derived from the filling of voids (a learned potential's choice of filling) run on YVO3 (Pnma) finished: theoretical specific capacity for lithium insertion = 138 mAh/g